DFT results

- As1 O6 P1 Sc2 (R3m, rhombohedral): DFT (PBEsol) compression modulus 91 GPa
- tantalum tungsten molybdenum silicide TaW2Mo2Si10 (I4/mmm, tetragonal): SevenNet-0 (machine-learned potential) compression modulus 203 GPa
- potassium silver antimonide K3Ag3Sb2 (R-3m, rhombohedral): SevenNet-0+D3(BJ) (machine-learned potential) compression modulus 23 GPa
- magnesium beryllium lead phosphide MgBePb2P4 (I-4, tetragonal): DFT (PBEsol) compression modulus 61 GPa
- HfZrSn2Se8 (P-1): rVV10 (remark: doubtful: it relaxed to a cell whose proportions differ from the given one's by over 8%) compression modulus 34 GPa
- Cs6K4AgAuBi4 (C2/m): PET-MAD-S 1.6 (machine-learned potential) compression modulus 14 GPa
- Cu1 Hf1 N1 S1 (R-3m, rhombohedral): PET-OMat-S (machine-learned potential) compression modulus 140 GPa
- As3 Sc5 Se3 (Pmm2, orthorhombic): PET-OMat-S (machine-learned potential) compression modulus 25 GPa
- intermetallic NbAu (Cmme, orthorhombic): SevenNet-l3i5 (machine-learned potential) (remark: doubtful: it relaxed to a cell whose proportions differ from the given one's by over 8%) compression modulus 174 GPa
- Mg2AlGa3O8 (R-3m): HSE06 hybrid DFT compression modulus 191 GPa
- intermetallic YNiZn3 (P2_1/m, monoclinic): PET-OMat-S (machine-learned potential) compression modulus 79 GPa
- Ca1 Co2 N1 Si2 (I4/mmm, tetragonal): PET-OMat-S (machine-learned potential) compression modulus 143 GPa